First-principles data

At the rev-vdW-DF2 level, NiO in Fm-3m, cubic (+0.75% (001) biaxial strain) (remark: not the ground state) shows a density of 6.873 g/cm³, a mean nearest-neighbor separation of 2.062 Å, a shortest Ni–neighbor distance in the first coordination shell of 2.062 Å, a maximum first-shell bond length around nickel of 2.092 Å and a lattice strain perpendicular to the (001) planes of -0.678 %. As measured, unstrained NiO (cubic, Fm-3m) has a density of 6.67 g/cm³ (298 K). According to LAK, TiNbGe2Si2 in F222, orthorhombic has a mean density of states in a window of roughly ±0.2 eV centred on EF of 0.248 states/eV per atom. According to SevenNet-0 (machine-learned potential), ThIr2Si2 in P4/nmm, tetragonal (+3% (001) biaxial strain) has a volume per atom of 18.0 Å3/atom. At the DFT (PBEsol) level, ThB6 in Pm-3m, cubic (-0.8% (001) biaxial strain) shows a lowest Γ-point phonon frequency excluding acoustic modes (imaginary reported as negative) of 186.0 1/cm.